Simulation summary

crystal	symmetry	system	expt.	functional	remark	surface energy [J/m²]
ZrTiSi₂(100)	Pmn2₁	slab thickness = 3.7 Å	-	PET-OMat-S (machine-learned potential)	-	1.8
anatase-type ZrO₂(100)	-	slab thickness = 4.0 Å	ZrO2 (monoclinic, P21/c): mean surface energy 2.9 J/m² (surface enthalpy, hydrated surface, averaged over facets, calorimetry on nanoparticles)	GGA-PBE	-	0.7
In3Al2P3As2	R3m	(11-20) surface, 8.2 Å film	-	PBEsol+D3(BJ)	doubtful: it includes the strain energy of another functional's geometry	0.9
Sc₃In₂N₅(100)	C2/m	slab thickness = 18.4 Å	-	GGA-PBEsol	-	2.5
c-BAs(110)	-	slab thickness = 5.1 Å	-	GGA-PBE	doubtful: it includes the strain energy of another functional's geometry	1.5
InGaSb₂(11-20)	P3m1	slab thickness = 6.7 Å	-	SevenNet-l3i5 (machine-learned potential)	-	0.3
HfZrC₂(11-20)	R-3m	slab thickness = 8.3 Å	-	GGA-PBE	-	3.4
β-Si₃N₄(0001)	P6₃/m	slab thickness = 4.4 Å	Si3N4 (phase not stated): mean surface energy 1.8 J/m² (clean powder)	revPBE	doubtful: it includes the strain energy of another functional's geometry	2.6